First-principles data

Within HSE06-D3(BJ)//r2SCAN+rVV10, the reaction SiMe2(NMe2)2 → SiMe2(NMe2)* + NMe2* (dissociative adsorption) on unpassivated monoclinic HfO₂(1̄11) surface (in-plane supercell area 1.31 nm²) (remark: r2SCAN+rVV10 missed its lab check on barriers) is found to have an E_a (relative to the adsorbed state) of 0.48 eV, a barrier for the reverse reaction of 0.52 eV and an energetic span of the reaction path (largest rise from any state to a later one) of 0.48 eV.
Within RPBE//r2SCAN+rVV10, the reaction O-H* + SiH3Cl → O-SiH3* + HCl (first ligand exchange) on OH-terminated amorphous SiO₂ (4.1 OH nm⁻²) (A_cell = 1.45 nm²) (remark: r2SCAN+rVV10 missed its lab check on barriers; one patch of a glass that a learned potential made) is found to have a forward barrier from the adsorbed state of 1.12 eV, a relative energy of the TS (separated reactants = 0) of 1.20 eV, a ΔE‡_rev (adsorbed products → TS) of 1.04 eV and an overall ΔE‡ including the desorption step (greatest rise from any state to any that follows it) of 1.20 eV.
The reaction Si4H10(g) → Si2H5* + Si2H5* (dissociative adsorption; the two halves go to the two atoms of one dimer) at whichever two nearby dimer atoms give the lowest path (bare Si and bare Si) on clean Si(001)-2×1 (2.36 nm² cell) was studied in r2SCAN+rVV10 (remark: this method missed its lab check on barriers), where its E_a (relative to the adsorbed state) equals 0.40 eV, its saddle-point energy relative to the separated reactants equals -0.58 eV, its barrier for the reverse reaction equals 2.31 eV and its energetic span of the reaction path (largest rise from any state to a later one) equals 0.40 eV.
Within RPBE//r2SCAN+rVV10, the etch step (*Ge)2GeBr2 + Br(g) → (*Ge)GeBr3 + *Ge• (Br• breaking the Ge-Ge back bond; once the site has reacted with 1 Br2) on germanium (100)-(2×1) with a single bromine on each dimer atom (1.28 nm² slab cell) (remark: r2SCAN+rVV10 missed its lab check on barriers; includes the strain of a crowded layer; its electronic state is in doubt; one ligand starts as a bridge to another atom; other bonds change too; semilocal DFT tends to lower or remove radicals' barriers) is found to have an activation energy E_a, referenced to the adsorbed state of 0.63 eV, a reverse barrier from an intermediate of 1.14 eV and an effective barrier, defined as the largest rise from any state to a later state of 0.75 eV.
Within RPBE//r2SCAN+rVV10, the ligand transfer F* + AlCl3 → Cl* + AlFCl2, which hands Cl to a top Al atom (originally bonded to 2 O and 2 F) on a-Al₂O₃ surface, F surface density 7.2 nm⁻² (1.11 nm² slab cell) (remark: r2SCAN+rVV10 missed its lab check on barriers; one patch of a glass that a learned potential made; the barrier may be largely the molecule's release from another site; the surface is metastable, as it has a lower form) is found to have an activation energy E_a, referenced to the adsorbed state of 0.89 eV, a transition-state energy vs. reactants at infinite separation of -0.03 eV, a barrier for the reverse step, starting from the adsorbed products of 0.75 eV and an E_a,overall (largest rise from any state to a later one, incl. desorption) of 0.99 eV.
Within HSE06-D3(BJ)//r2SCAN+rVV10, the reaction N-H* + AlMe2Cl → N-AlMe2* + HCl (first ligand exchange) on β-Si₃N₄(0001) functionalized with 6.0 NH₂ and 6.0 NH per square nanometer (A_cell = 1.50 nm²) (remark: r2SCAN+rVV10 missed its lab check on barriers; the saddle may be that of another motion) is found to have a forward barrier from the adsorbed state of 1.83 eV, a relative energy of the TS (separated reactants = 0) of -0.07 eV, a reverse barrier from an intermediate of 0.31 eV and an overall ΔE‡ including the desorption step (greatest rise from any state to any that follows it) of 2.08 eV.